{"compound": "monoclinic ZrO2", "space_group": "P21/c", "system": "Al on Zr's site next to Hf on Zr's site, charge 0, spin 1/2, about C1 symmetry, nucleus: O with 3 Zr at 2.05 to 2.20 Å, 2.76 Å from the atom with the most spin", "method": "HSE", "remark": "a lower, rearranged state exists; the sign means little, as η is near 1", "C_Q(¹⁷O) [MHz]": 1.07, "EFG asymmetry parameter η": 0.93}
{"compound": "corundum (Al2O3)", "system": "Cl_O–Ge_Al, charge +1, spin 1/2, about C1 symmetry, nucleus: O with 3 Al at 1.86 to 1.97 Å and 1 Ge at 2.21 Å, 2.21 Å from the atom with the most spin", "method": "PBEsol on HSE06 geometries", "remark": "this charge is never the stable one; the sign means little, as η is near 1", "C_Q(¹⁷O) [MHz]": -1.89}
{"compound": "baddeleyite-type HfO2", "system": "S_O–S_O, charge +1, spin 1/2, on the O site with 3 Hf at a mean 2.08 Å and the O site with 3 Hf at a mean 2.08 Å, about C1 symmetry, nucleus: O with 4 Hf at 2.08 to 2.27 Å, 6.97 Å from the atom with the most spin", "method": "r2SCAN on HSE06 geometries", "remark": "this charge is never the stable one", "C_Q(¹⁷O) [MHz]": 0.84, "spin-up minus spin-down electron count in the atom's Voronoi cell [electrons]": 0.011}
{"compound": "alpha-quartz SiO2", "system": "C_Si–Zr_Si, charge -1, spin 1/2, about C1 symmetry, nucleus: O with 1 C at 1.38 Å and 1 Si at 1.63 Å, 1.38 Å from the atom with the most spin", "method": "r2SCAN on HSE06 geometries", "remark": "a lower, rearranged state exists", "C_Q(¹⁷O) [MHz]": -8.30, "spin-up minus spin-down electron count in the atom's Voronoi cell [electrons]": 0.092}
{"compound": "β-Ga2O3", "system": "In_Ga–Zn_Ga, charge 0, spin 1/2, on the Ga site with 4 O at a mean 1.84 Å and the Ga site with 6 O at a mean 2.00 Å, about Cs symmetry, nucleus: O with 1 Zn at 2.02 Å and 2 Ga at 2.05 Å, with the most spin", "method": "r2SCAN on HSE06 geometries", "C_Q(¹⁷O) [MHz]": -10.9, "spin-up minus spin-down electron count in the atom's Voronoi cell [electrons]": 0.731}
{"compound": "HfSiO4", "space_group": "I41/amd", "system": "F_O–Ti_Hf, charge 0, spin 1/2, about Cs symmetry, nucleus: O with 1 Si at 1.62 Å, 1 Ti at 2.01 Å and 1 Hf at 2.21 Å, 2.01 Å from the atom with the most spin", "method": "HSE", "remark": "the sign means little, as η is near 1", "C_Q(¹⁷O) [MHz]": -2.50, "EFG asymmetry parameter η": 0.94}
{"compound": "rock-salt MgO", "system": "Al_Mg–N_O, charge +1, spin 1/2, about C2v symmetry, nucleus: O with 1 Al at 1.99 Å and 5 Mg at 2.10 to 2.24 Å, 2.81 Å from the atom with the most spin, mean of 4 alike", "method": "r2SCAN on HSE06 geometries", "C_Q(¹⁷O) [MHz]": -1.58, "spin-up minus spin-down electron count in the atom's Voronoi cell [electrons]": 0.014}
{"compound": "HfZrO4", "space_group": "Pc", "system": "La on Hf's site next to Mg on Hf's site, polar orthorhombic phase, Hf and Zr in alternate (001) planes, charge 0, spin 1/2, about C1 symmetry, nucleus: O with 2 Zr at 2.03 to 2.04 Å and 1 La at 2.36 Å, 2.61 Å from the atom with the most spin", "method": "r2SCAN on HSE06 geometries", "remark": "a lower, rearranged state exists", "C_Q(¹⁷O) [MHz]": 0.93, "spin-up minus spin-down electron count in the atom's Voronoi cell [electrons]": 0.038}